Crystal & Symmetry & Case & Theory & Remark & Surface formation energy [J m-2] & observed \\
\hline
Sb4Se3Te3 & C2/m & (010) surface, 8.3 Å film & PBEsol+D3(BJ) & doubtful: it includes the strain energy of another functional's geometry & 0.69 & - \\
CrMo3C2N2 & P-3m1 & (11-20) surface, 5.7 Å film & PBEsol & doubtful & 3.17 & - \\
alpha-rhombohedral B (0001) & - & 8.3 Å film & PET-OMAD-S (machine-learned potential) & - & 3.45 & - \\
chalcopyrite In$_{0.5}$Ga$_{0.5}$P (110) & - & 8.0 Å film & SevenNet-l3i5 (machine-learned potential) & - & 0.63 & - \\
TaVO$_5$ (010) & P2$_1$/m & 9.3 Å film & PET-OMAD-S+D3(BJ) (machine-learned potential) & - & 0.96 & - \\
fcc Sn (001) & - & 9.5 Å film & CHGNet 0.3.0 (machine-learned potential) & - & 0.20 & Sn (I41/amd): mean surface energy = 0.685 J/m² (at the melting point) \\
PtCu$_5$ (010) & Cmmm & 10.8 Å film & PBEsol & - & 1.91 & - \\
WSiC$_2$ (11$\bar{2}$0) & P3m1 & 7.8 Å film & PET-OMat-S (machine-learned potential) & - & 1.85 & - \\
Ru$_2$PtNi (11$\bar{2}$0) & P3m1 & 4.0 Å film & PBEsol & - & 2.97 & - \\
YScInN3 & P3m1 & (11-20) surface, 10.0 Å film & MACE-MPA-0+D3(BJ) (machine-learned potential) & - & 2.21 & - \\
t-HfO$_2$ (100) & - & 7.2 Å film & LDA & doubtful: it includes the strain energy of another functional's geometry & 1.43 & - \\
Te & P3121 & (0001) surface, 8.0 Å film & r2SCAN & - & 0.57 & - \\
2H-AuAlO2 & P63/mmc & (10-10) surface, 10.2 Å film & PBE & - & 0.83 & - \\
Hg$_2$Zn$_3$S$_4$Se (11$\bar{2}$0) & R3m & 4.0 Å film & PBEsol & - & 0.26 & - \\
Hf$_2$V$_2$CN$_3$ (010) & C2/m & 4.6 Å film & r2SCAN & doubtful: it includes the strain energy of another functional's geometry & 2.86 & - \\
MgZn$_2$O$_3$ (11$\bar{2}$0) & P3m1 & 4.8 Å film & PET-OMAD-S (machine-learned potential) & - & 1.21 & - \\